{"compound": "PrFeO3", "space_group": "Pnma", "method": "r2SCAN+U", "bulk over shear modulus": 2.13, "longitudinal sound speed [km/s]": 6.60, "transverse sound speed [km/s]": 3.55, "mean sound speed [km/s]": 3.96, "Debye temperature [K]": 514, "minimum lattice thermal conductivity [W/(m K)]": 1.4}
{"compound": "rhombohedral Gd2 Zn17", "space_group": "R-3m, no. 166", "method": "r2SCAN meta-GGA", "width of hyperbolic range [eV]": 0.00, "mean interband ε2 from 800 to 2500 nm": 49}
{"compound": "Li2ThSnSe4", "space_group": "P2/m", "method": "r2SCAN+rVV10", "electron density of states mass [m_e]": 1.1, "effective density of conduction states at 300 K [per cm³]": 2.9e+19, "distance to the next conduction band [eV]": 0.48, "hole mass [m_e]": 0.58, "hole density of states mass [m_e]": 2.4, "effective density of valence states at 300 K [per cm³]": 9.4e+19}
{"compound": "monoclinic Cu2 Pd1 Pt8", "space_group": "C2/m, no. 12", "method": "r2SCAN meta-GGA", "field gradient Vzz (Pd) [×10²¹ V/m²]": 2.27, "field gradient's asymmetry (Pd)": 0.44, "quadrupole coupling size (Pd) [MHz]": 36.2, "highest NQR line (Pd) [MHz]": 10.5, "field gradient Vzz (Cu) [×10²¹ V/m²]": 0.93, "field gradient's asymmetry (Cu)": 0.25}
{"compound": "rhombohedral Al4 Co1 Ir2 La1", "space_group": "R-3m, no. 166", "method": "r2SCAN meta-GGA", "nearest neighbours (Co–Al) [Å]": 2.39, "nearest neighbours (Ir–Al) [Å]": 2.50, "nearest neighbours (La–Al) [Å]": 3.20}
{"compound": "tetragonal Au4 Ba2 Ga3 Mg1", "space_group": "P-4m2, no. 115", "method": "r2SCAN meta-GGA", "volume [Å³ per atom]": 23}
{"compound": "CaNpO2Br", "space_group": "P21/m", "method": "r2SCAN meta-GGA", "nearest neighbours (Np–O) [Å]": 2.17, "nearest neighbours (Ca–O) [Å]": 2.27, "nearest neighbours (Ca–Br) [Å]": 3.08}
{"compound": "orthorhombic C2 Ca2 F2 O6 Ra1", "space_group": "Cmcm, no. 63", "method": "r2SCAN meta-GGA", "energy above hull [meV/atom]": 0.0, "cohesive energy [eV/atom]": 5.90, "density [g/cm³]": 4.35, "formation energy with spin-orbit coupling [eV/atom]": -2.843}
{"compound": "rhombohedral Ca3 Mn1 S8 Y3", "space_group": "R-3m, no. 166", "method": "r2SCAN meta-GGA", "remark": "metallic, and in good metals electrons carry most of the heat", "bulk over shear modulus": 1.59, "longitudinal sound speed [km/s]": 6.11, "transverse sound speed [km/s]": 3.58, "mean sound speed [km/s]": 3.97, "Debye temperature [K]": 415, "minimum lattice thermal conductivity [W/(m K)]": 0.91}
{"compound": "Ba2MnIr3O12", "space_group": "R-3m", "method": "r2SCAN meta-GGA", "volume [Å³ per atom]": 13}
{"compound": "monoclinic Ag1 Pd3 Se6", "space_group": "P21/m, no. 11", "method": "r2SCAN meta-GGA", "formation energy [eV per atom]": -0.2}
{"compound": "orthorhombic Ni3 Pd3 Pt2", "space_group": "Immm, no. 71", "method": "r2SCAN meta-GGA", "states at the Fermi level per eV per atom of its element (Ni 3d)": 1.76, "states at the Fermi level per eV per atom of its element (Pd 4d)": 0.74, "states at the Fermi level per eV per atom of its element (Pt 5d)": 0.86}
{"compound": "tetragonal As2 Ir1 La1 Pd1", "space_group": "P4/nmm, no. 129", "method": "r2SCAN meta-GGA", "formation energy [eV per atom]": -1.0}
{"compound": "triclinic Ga2 In5", "space_group": "P-1, no. 2", "method": "r2SCAN meta-GGA", "elastic constant (C44) [GPa]": 11.2, "elastic constant (C55) [GPa]": 11.1, "elastic constant (C66) [GPa]": 7.7, "elastic constant (C14) [GPa]": -3.7, "elastic constant (C15) [GPa]": 0.0, "elastic constant (C16) [GPa]": -0.6}
{"compound": "hexagonal I1 O12 P3 Pb5", "space_group": "P63/m, no. 176", "method": "r2SCAN shifted to the HSE06 gap", "refractive index at 589 nm (across c)": 2.16, "refractive index at 589 nm (along c)": 2.18}
{"compound": "MgZrTi2", "space_group": "P4mm", "method": "r2SCAN meta-GGA", "permittivity at 633 nm (ε1)": -7.8, "permittivity at 633 nm (ε2)": 26}
{"compound": "NH4Cu(HSeO3)2Cl", "space_group": "Pnma", "method": "r2SCAN meta-GGA", "magnetic moment [μB per atom]": 0.0}
{"compound": "monoclinic O5 Se1 Zr1", "space_group": "C2/c, no. 15", "method": "r2SCAN meta-GGA", "mean Bader basin volume (Zr) [Å³]": 10.4, "mean Bader basin volume (Se) [Å³]": 8.1, "mean Bader basin volume (O) [Å³]": 17.0}
{"compound": "tetragonal Ca2 Ge1 Ni4 Si3", "space_group": "P-4m2, no. 115", "method": "r2SCAN meta-GGA", "quadrupole coupling size (Ge) [MHz]": 45.4, "highest NQR line (Ge) [MHz]": 7.56}
{"compound": "tetragonal Bi1 Fe1 Pd6", "space_group": "P4/mmm, no. 123", "method": "r2SCAN meta-GGA", "electrons per atom (filled shells, Bi 6p)": 3.0, "band centre from the Fermi level (filled shells, Bi 6p) [eV]": -4.55}
{"compound": "monoclinic Au4 Ga1 Sn1", "space_group": "C2/m, no. 12", "method": "r2SCAN meta-GGA", "electrons per atom (filled shells, Sn 5s)": 1.6, "band centre from the Fermi level (filled shells, Sn 5s) [eV]": -7.45, "electrons per atom (filled shells, Sn 5p)": 2.8, "band centre from the Fermi level (filled shells, Sn 5p) [eV]": -3.71}
{"compound": "cubic Be3 F12 K2 Mn2", "space_group": "P213, no. 198", "method": "r2SCAN+U shifted to the HSE06 gap", "refractive index at long wavelengths": 1.38, "electronic permittivity": 1.91, "refractive index at 589 nm": 1.39, "Abbe number": 100, "onset of direct absorption at 1 per μm [eV]": 7.31, "calculated onset above band gap [eV]": 1.55}
{"compound": "Mn3Ru", "space_group": "Cmcm", "method": "r2SCAN meta-GGA", "site moments (Ru) [μB]": 0.30}
{"compound": "tetragonal Ba1 P2 Pt2", "space_group": "P4/nmm, no. 129", "method": "r2SCAN meta-GGA", "field gradient Vzz (Ba) [×10²¹ V/m²]": -5.32, "field gradient's asymmetry (Ba)": 0.00, "quadrupole coupling size (Ba) [MHz]": 30.3, "highest NQR line (Ba) [MHz]": 15.2}